DFT results

crystal	space group	case	method	remark	result
Mo4WRu3	P4/mmm	-	DFT-PBEsol	doubtful: the cell is unstable against strain in DFT	elastic constant C11 253.7 GPa; elastic constant C12 399.4 GPa; elastic constant C13 220.2 GPa; elastic constant C33 428.8 GPa; elastic constant C44 118.0 GPa
Sn2In2STe4	P-3m1	-	rVV10	-	lowest optical phonon at the zone centre (negative if imaginary) -49.85 cm⁻¹
MgY2Au	P4/mmm	-	DFT (r2SCAN)	-	density of states within about 0.2 eV of the Fermi level 0.747 states/eV per atom; mean Fermi velocity 4.093 10⁵ m/s; Drude plasma energy (mean over directions) 4.033 eV; Drude plasma energy (in the basal plane) 4.304 eV; Drude plasma energy (along c) 3.428 eV; resistivity times mean free path, ρλ (mean over directions) 14.13 10⁻¹⁶ Ω m²
NbRu2	Fd-3m	-	DFT-PBEsol	-	bulk modulus 281 GPa
CsScSe2	R3m	-	DFT-PBEsol	-	bulk modulus 42 GPa
Ba2Sn3O8	C2/m	-	vdW-DF-cx	-	calculated band gap 2.24 eV
Nb2Ru6B	Fm-3m	-	rVV10	-	volume 14.2 Å³/atom
CaZn2TeO6	R3	-	GAM	doubtful: it includes the strain energy of another functional's geometry	formation energy -1.46 eV/atom
GaBAsSb	Pmm2	-	PET-OMAD-S (machine-learned potential)	-	elastic Debye temperature 330.0 K
TaMoSe2Te2	P3m1	+0.8% biaxial strain in the (0001) plane	r²SCAN+rVV10	-	lattice constant a 3.524 Å; lattice constant c 13.56 Å; density 7.861 g/cm³; mean distance to the nearest neighbour 2.637 Å; shortest distance from Mo to its first shell of neighbours 2.569 Å; longest distance from Mo to its first shell of neighbours 2.727 Å
Sr2AgSn3	Cm	-	hybrid DFT (HSE06)	-	volume 29.2 Å³/atom
ZnPt5P	P4/mmm	-	DFT (r2SCAN)	-	density of states within about 0.2 eV of the Fermi level 0.396 states/eV per atom
BeZn3Te4	P-4m2	-1.2% biaxial strain in the (100) plane	DD-RSH-CAM+SOC	-	calculated smallest direct gap 2.544 eV
PtSe2I6	P-1	-	HSE06+D3(BJ)	-	calculated band gap 1.20 eV
Cd2Hg3Zn3Se8	P3m1	-	DFT-PBEsol	-	bulk modulus 54 GPa
V2Co	I4/mcm	-	HSE03	-	lowest optical phonon at the zone centre (negative if imaginary) 147.6 cm⁻¹